Calculated properties

CoSi2(111) (bare, Si-Co-Si termination), surface Co atom (bonded to 7 Si, and to Hf of the adsorbate; 0.5 Å below the adsorbate-free surface's top heavy atom) beside intact adsorbed HfCl4, θ = 0.91 nm⁻² by PBEsol ΔSCF on r²SCAN+rVV10 geometries (remark: its lab check passed, but had no case like this; at best metastable, as a reacted form is lower) => XPS chemical shift of Co 2p3/2 from the substrate component 0.15 eV
Co(0001) (clean surface), surface Co atom (bonded to H and 9 Co; level with the adsorbate-free surface's top heavy atom; one of 3 alike) beside reacted EtSH (split into C2H5S (on Co) and H (on Co)), θ = 1.19 nm⁻² by RPBE ΔSCF on r²SCAN+rVV10 geometries (remark: its lab check passed, but had no case like this; other products may be lower; about the mean of a spin-split line) => XPS chemical shift of Co 2p3/2 from the substrate component -0.15 eV